Calculated properties

Ge2Si (C2/m, monoclinic)
functional: DFT-PBE
calculated bandgap energy: 0.50 eV